| formula | symmetry | method | remark | formation energy referenced to the P-31m phases of SnGeTe3 and PbGeTe3 [meV per atom] |
|---|---|---|---|---|
| trigonal SnPbGe2Te6 | #149 | r2SCAN+rVV10 | doubtful: the cell and its end members may not have kept one structure | -15.67 |